Simulation summary

formula & space group & case & method & remark & result \\
\hline
LuInSi2O7 & C2/m & randomly substituted solid solution & DFT (r2SCAN) & - & mean Lu–O NN distance 2.22 angstrom; mean In–O NN distance 2.18 angstrom \\
ordered ZnSe0.5S0.5 & P3m1 & gadolinium substituting for zinc, site 1a: 0 0 0 & r2SCAN with HSE06 band edges & 4f levels left out & (1+/0) defect level above the top of the valence band 2.63 eV; (1+/0) defect level below the bottom of the conduction band 0.03 eV \\